Computed values

Q: What does r2SCAN give for the point defect Br_Te in Sc3PTe (P21/m, No. 11) (1 out of 6)?
A: The density of states within about 0.4 eV of the Fermi energy is 0.753 states/eV per atom.

Q: What does r2SCAN give for the neutral point defect V_Ge in Au4ZnGe (Fddd, No. 70) (36-atom supercell)?
A: The density of states within about 0.4 eV of the Fermi energy is 0.342 states/eV per atom.

Q: What does mBEEF give for the point defect W_Nb in ZrTaNb2 (P4/mmm, No. 123) (25% W substitution)?
A: The density of states within about 0.4 eV of the Fermi energy is 1.390 states/eV per atom.

Q: What does PBEsol give for BaAgAlGe2 (I-4m2, No. 119) (remark: doubtful: it relaxed to a cell whose proportions differ from the given one's by over 8%)?
A: The density of states within about 0.4 eV of the Fermi energy is 0.372 states/eV per atom.

Task: estimate the r2SCAN-L result for Fr2AlSb2 (C2/c).
Answer: density of states within about 0.4 eV of the Fermi energy 0.819 states/eV per atom

Task: estimate the LDA (VWN) result for CrPdAu2 (P4/mmm, No. 123).
Answer: density of states within about 0.4 eV of the Fermi energy 0.722 states/eV per atom, spin polarization P close to the Fermi level 79.55 % and maximum site-projected spin moment 3.489 Bohr magnetons

Q: What does HSE06 give for a neutral Rh vacancy in MoRhP (Pnma) (24-atom cell)?
A: The density of states within about 0.4 eV of the Fermi energy is 0.331 states/eV per atom.

Task: estimate the LAK result for SnGe (F-43m, No. 216).
Answer: density of states within about 0.4 eV of the Fermi energy 0.038 states/eV per atom